With HSE06 hybrid DFT, we obtain for the (100) Ge1 Mg1 Ta1 surface (P4/nmm) (film thickness 11.9 Å) (remark: doubtful: it includes the strain energy of another functional's geometry) a specific surface energy of 1.78 J m⁻². With HSE06 hybrid DFT, we obtain for the (10-10) Cr4 Mo3 V2 surface (P-3m1) (film thickness 14.5 Å) (remark: doubtful: it includes the strain energy of another functional's geometry) a specific surface energy of 3.48 J m⁻². Calculations on Au substituting for Ti in 1T-TiSe2 (P-3m1) (1 in 9) with r2SCAN+D3(BJ) yield a DOS within ~0.4 eV of E$_{F}$ of 0.362 states/eV per atom. With r2SCAN meta-GGA, we obtain for a neutral As vacancy (VAs) (site 2 of 6) in Al3 As6 In4 Sb1 (Cm) (periodic cell with 42 atoms) an average outward displacement of the defect's nearest neighbors of -0.381 Å and a maximum host-atom displacement of 0.463 Å. With PET-OMat-S (machine-learned potential), we obtain for the (010) Ba3 Bi4 Sc2 surface (C2/m) (film thickness 9.9 Å) a specific surface energy of 0.52 J m⁻². Calculations on Ge1 S8 Si3 (I-42m) with rev-vdW-DF2 yield a cell volume per atom of 21.1 Å3/atom. With DFT (PBEsol), we obtain for Al2 Nb1 O9 Sr3 (P-3m1) a DOS within ~0.4 eV of E$_{F}$ of 0.348 states/eV per atom, a Hill shear modulus of 102.7 GPa, a Hill-averaged Young's modulus of 257.0 GPa, an elastic modulus C$_{11}$ of 311.9 GPa, an elastic modulus C$_{12}$ of 106.1 GPa and an elastic modulus C$_{13}$ of 97.61 GPa. With r2SCAN meta-GGA, we obtain for the (010) Ag1 Bi2 Cl1 Se3 surface (P2$_{1}$/m) (film thickness 10.2 Å) an electron affinity χ of 4.00 eV. With DFT (PBEsol), we obtain for the (100) Co3 Fe4 Pd1 surface (I4/mmm) (film thickness 9.6 Å) a net magnetization of 2.10 μB/atom. Calculations on a Sr-on-La substitution (SrLa) (6-fold site) in La3 Nb1 O7 (Pnma) (substitution level 1/12) with HSE06 hybrid DFT yield a calculated largest gap near E$_{F}$ of 2.604 eV, a calculated energy of the lowest unoccupied state relative to the highest occupied state of 1.852 eV and a maximum atom-resolved spin moment of 0.477 μ_B. Experiment gives undoped La3 Nb1 O7 (phase not stated) a band gap of 3.9 eV (powder). Calculations on a neutral Mn-on-Si antisite defect (MnSi) in Fe1 Mn1 Si2 (P4/mmm) (periodic cell with 32 atoms) with r2SCAN meta-GGA yield an average outward displacement of the defect's nearest neighbors of 0.039 Å and a maximum host-atom displacement of 0.081 Å. Calculations on a 2D sheet of Ag1 H1 S1 (Aem2) (number of layers: 2) with PET-OMAD-S+D3(BJ) (machine-learned potential) yield a cleavage energy of 0.48 J m⁻².